clean Mo(110), reaction Mo(NtBu)2(NMe2)2 → Mo(NtBu)(NMe2)2* + NtBu* (Mo(NtBu)2(NMe2)2 = bis(tert-butylimido)bis(dimethylamido)molybdenum) at a full inhibitor layer of ethanol (bound by EtOH → C2H5O* + ½ H2; 5.9 per nm²), less one molecule per cell,, 1.54 nm² surface unit cell, gas-phase pressure of 10 Pa; transition-state theory on r2SCAN+rVV10 (remark: not checked against measurements; a higher saddle may lie on the way; a lower path may exist; a product has no bond to the surface, and might desorb; from a constrained structure, not a true saddle; the product can fall back, so it assumes a further step that takes 1 s; the reference layer relaxed to a lower form; with estimated vibrations); base-10 logarithm of the per-site net rate in s⁻¹ at 150 °C, assuming no competing reactions: -50.5; base-10 logarithm of the per-site net rate in s⁻¹ at 250 °C, assuming no competing reactions: -44.6; base-10 logarithm of the per-site net rate in s⁻¹ at 350 °C, assuming no competing reactions: -40.5
amorphous Si3N4, surface groups: 4.3 NH2/nm² + 4.3 NH/nm², reaction [C6H5O]* + MoO2Cl2 → Cl* + [C6H5O]MoO2Cl at a full inhibitor layer of phenol (bound by phenol → C6H5O* + H*; 1.7 per nm²), 1.16 nm² surface unit cell, gas-phase pressure of 10 Pa; transition-state theory on r2SCAN+rVV10 (remark: not checked against measurements; its edge-sharing tetrahedra may be unusually reactive; one patch of a glass that a learned potential made; the slab has a lower form; with estimated vibrations); base-10 logarithm of the per-site net rate in s⁻¹ at 250 °C, assuming no competing reactions: -7.2; base-10 logarithm of the per-site net rate in s⁻¹ at 400 °C, assuming no competing reactions: -5.5; base-10 logarithm of the per-site net rate in s⁻¹ at 550 °C, assuming no competing reactions: -4.5
a-SiO2 slab with 4.1 surface OH per nm², reaction O-H* + Ru(PhEt)(Et-chd) → O-Ru(PhEt)(Et-chd·H)* (Ru(PhEt)(Et-chd) = (1-ethyl-1,4-cyclohexadiene)(ethylbenzene)ruthenium) at a full inhibitor layer of (dimethylamino)trimethylsilane (bound by SiMe3(NMe2) + H* → SiC3H9* + C2H7N; 2.8 per nm²), 1.45 nm² surface unit cell, gas-phase pressure of 10 Pa; transition-state theory on optB88-vdW//r2SCAN+rVV10 (remark: not checked against measurements; a higher saddle may lie on the way; a spectator ligand has slipped on or left its metal; an unconfirmed saddle; crowded by its periodic images; one patch of a glass that a learned potential made; the product can fall back, so it assumes a further step that takes 1 s; the slab has a lower form; with estimated vibrations); base-10 logarithm of the per-site net rate in s⁻¹ at 150 °C, assuming no competing reactions: -39.8; base-10 logarithm of the per-site net rate in s⁻¹ at 250 °C, assuming no competing reactions: -35.3; base-10 logarithm of the per-site net rate in s⁻¹ at 350 °C, assuming no competing reactions: -32.3
clean W(110), reaction Hf(OtBu)4 → C16H35HfO4* + H* (by C-H scission; Hf(OtBu)4 = tetrakis(tert-butoxo)hafnium) at a full inhibitor layer of bis(dimethylamino)dimethylsilane (bound by SiMe2(NMe2)2 → SiC4H12N* + C2H6N*; 1.3 per nm²), 1.48 nm² surface unit cell, gas-phase pressure of 10 Pa; transition-state theory on rev-vdW-DF2//r2SCAN+rVV10 (remark: not checked against measurements; assumes that the H is carried off; the inhibitors move aside, over an unknown barrier; with estimated vibrations); base-10 logarithm of the per-site net rate in s⁻¹ at 150 °C, assuming no competing reactions: -16.0; base-10 logarithm of the per-site net rate in s⁻¹ at 250 °C, assuming no competing reactions: -14.4; base-10 logarithm of the per-site net rate in s⁻¹ at 350 °C, assuming no competing reactions: -13.2